Calculated properties

We ran HSE06 on r²SCAN geometries on an O atom (bonded to 1 In and 3 Zn; 3.14 Å from the defect) at an O vacancy holding one H (charge +1; as H on metal; the missing O was bonded to 2 In and 2 Zn; nearest metals Zn at 1.7 Å, In at 2.3 Å, Zn at 2.4 Å, In at 2.8 Å and Zn at 4.3 Å) in underdense amorphous InGaZnO₄ of density 5.24 g/cm³ (remark: such values missed their lab check; a learned potential made the glass; includes a lasting rearrangement of the glass) and found that its quadrupole coupling C_Q of ¹⁷O is 3.24 MHz.